At the HSE06 level, low-density amorphous InGaZnO$_4$ (4.75 g/cm³) with one O atom replaced by N (remark: a learned potential made the glass; not checked against measurements, and a related check on crystals missed; a single hole may be bound too weakly) shows a site-to-site standard deviation of the +1/0 thermodynamic transition level of 0.43 eV, a site-to-site standard deviation of the 0/-1 thermodynamic transition level of 0.28 eV, an intersite standard deviation of the height of the (+1/0) level above the top of the valence band of 0.45 eV and an intersite standard deviation of the height of the (0/-1) level above the top of the valence band of 0.35 eV.